Simulation summary

trigonal In$_3$N$_2$P in #156
functional: HISS
calculated energy band gap: 0.00 eV

GaAl4Sb3As2 in R3m
functional: HSE06 hybrid DFT
calculated energy band gap: 0.60 eV

rhombohedral ordered Bi$_2$Se$_{0.5}$Te$_{2.5}$ in #166, -1.6% uniaxial strain along [1-100]
functional: HSE06 hybrid DFT
calculated energy band gap: 0.73 eV

SiSeS in I212121
functional: DFT (PBEsol)
calculated energy band gap: 2.37 eV

orthorhombic Zr$_2$Co$_2$Cu in #71
functional: HSE06 hybrid DFT
calculated energy band gap: 0.00 eV

orthorhombic AgC$_2$N$_3$ in #62, -1% biaxial strain in the (001) plane
functional: HSE06 hybrid DFT
calculated energy band gap: 4.79 eV

VRh3 in P63/mmc
functional: r2SCAN+SOC
calculated energy band gap: 0.00 eV

monoclinic GaAs in #12
functional: r2SCAN meta-GGA
calculated energy band gap: 0.46 eV
expt.: GaAs (phase not stated): band gap = 1.42 eV (298 K, direct, high purity)